Q: What does r2SCAN+rVV10 give for one CH4 molecule in amorphous Si₄₀C₄₄H₆₀ (SiC:H, [H] = 42 at.%) (one amorphous cell, at the diffusion path's bottleneck, nearest atom 1.52 Å from its center in the gas-free matrix, minimum penetrant–matrix distance H–H 1.77 Å) (remark: not checked against measurements; the glass is a bond-switching model; a lower path may be missing)?
A: The barrier to permeation (highest point of the easiest path through the glass, relative to the free gas) is 1.45 eV, the barrier to diffusion (highest point of the easiest path through the glass, relative to the lowest site) is 1.58 eV and the zero-point correction to the barrier to permeation is 0.13 eV.

Task: estimate the r2SCAN on r2SCAN+rVV10 geometries result for one N2 molecule in porous organosilicate glass (SiCOH) with two methyl groups to three Si (modelled as Si27C18O45H54) (at one cell's bottleneck, centred 2.98 Å from the nearest atom of the undisturbed glass, closest contact N to H 2.96 Å) (remark: not checked against measurements; the glass is a bond-switching model; what the saddle joins is unconfirmed; a lower path may be missing; the top is approximate, as no saddle converged).
Answer: barrier to permeation (highest point of the easiest path through the glass, relative to the free gas) -0.02 eV and barrier to diffusion (highest point of the easiest path through the glass, relative to the lowest site) 0.03 eV

Q: What does r2SCAN+rVV10 give for one Xe atom in amorphous phase of SiO₂ (at the bottleneck of one simulation cell, within a ring of 7 Si and 7 O, centered 2.19 Å from the nearest atom of the unperturbed glass, shortest contact Xe···O 2.71 Å) (remark: not checked against measurements; a learned potential made the glass)?
A: The barrier to permeation (highest point of the easiest path through the glass, relative to the free gas) is 2.65 eV, the barrier to diffusion (highest point of the easiest path through the glass, relative to the lowest site) is 2.69 eV and the zero-point correction to the barrier to permeation is 0.02 eV.

Q: What does r2SCAN+rVV10 give for one Cl2 molecule in phosphosilicate glass with one P to eight Si (modelled as Si32P4O74) (remark: not checked against measurements; the glass is a bond-switching model; in some cells what the saddle joins is unconfirmed, or the top is approximate, as no saddle converged, or the gas only turns or shifts at the saddle)?
A: The barrier to permeation (highest point of the easiest path through the glass, relative to the free gas, median over 5 cells) is 1.45 eV, the barrier to permeation with zero-point energy (highest point of the easiest path through the glass, relative to the free gas, median over 5 cells) is 1.50 eV, the barrier to diffusion (highest point of the easiest path through the glass, relative to the lowest site, median over 5 cells) is 1.61 eV and the barrier to diffusion with zero-point energy (highest point of the easiest path through the glass, relative to the lowest site, median over 5 cells) is 1.62 eV.

Task: estimate the PBE0-D3(BJ) on r2SCAN+rVV10 geometries result for one H2O molecule in a-SiCN:H with 39 at.% H (modeled as Si₃₆N₂₂C₂₈H₅₄) (remark: not checked against measurements; the glass is a bond-switching model; for the intact gas, which may also react with the glass).
Answer: barrier to permeation (highest point of the easiest path through the glass, relative to the free gas, median over 5 cells) 0.01 eV and barrier to diffusion (highest point of the easiest path through the glass, relative to the lowest site, median over 5 cells) 0.65 eV

Task: estimate the rev-vdW-DF2 on r2SCAN+rVV10 geometries result for one CH4 molecule in amorphous SiO₂ network averaging 1/6 OH group per Si atom (model stoichiometry Si₃₆O₇₅H₆) (at the bottleneck of one simulation cell, within a ring of 7 Si and 7 O, centered 2.1 Å from the nearest atom of the unperturbed glass, shortest contact H···O 2.04 Å) (remark: not checked against measurements; the glass is a bond-switching model; counted from a lower form of the glass; a lower path may be missing).
Answer: barrier to permeation (highest point of the easiest path through the glass, relative to the free gas) 1.76 eV and barrier to diffusion (highest point of the easiest path through the glass, relative to the lowest site) 2.00 eV

Task: estimate the r2SCAN on r2SCAN+rVV10 geometries result for one Ar atom in borophosphosilicate glass with a 3:2:14 molar ratio of boron to phosphorus to silicon (model composition Si₂₈B₆P₄O₇₅) (at the bottleneck of a single glass model, ring made of 7 Si, 1 B and 8 O, centered 1.64 Å from the nearest atom of the undeformed glass, closest gas–glass pair Ar–B at 2.52 Å) (remark: not checked against measurements; the glass is a bond-switching model).
Answer: barrier to permeation (highest point of the easiest path through the glass, relative to the free gas) 1.85 eV and barrier to diffusion (highest point of the easiest path through the glass, relative to the lowest site) 1.90 eV

Q: What does r2SCAN on r2SCAN+rVV10 geometries give for one CO molecule in carbon-bridged OSG (SiCOH) with bridging CH₂:O = 1:3 (model Si₃₂C₁₆O₄₈H₃₂) (remark: not checked against measurements; the glass is a bond-switching model; in some cells the top is approximate, as no saddle converged)?
A: The barrier to permeation (highest point of the easiest path through the glass, relative to the free gas, median over 5 cells) is 0.73 eV and the barrier to diffusion (highest point of the easiest path through the glass, relative to the lowest site, median over 5 cells) is 0.81 eV.